Calculated properties

Q: What does vdW-DF-cx give for TiSb2P2 (Amm2, orthorhombic) (remark: doubtful: it includes the strain energy of another functional's geometry)?
A: The energy of mixing from TiP4 and TiSb4 in the Cmmm structure is 30.38 meV/atom.